{"formula": "clean Rh(111)", "case": "surface Rh atom (bonded to H and 9 Rh; level with the adsorbate-free surface's top heavy atom; one of 2 alike) beside reacted SiH(NMe2)3 (split into C6H18N3Si (on Rh) and H (on Rh)), areal coverage of 1.01 per square nanometer", "xc": "r²SCAN on r²SCAN+rVV10 geometries", "remark": "other products may be lower", "Bader charge of Rh (ground state) [e]": 0.00, "Bader charge of Rh (with the core hole, counting its charge) [e]": -0.12}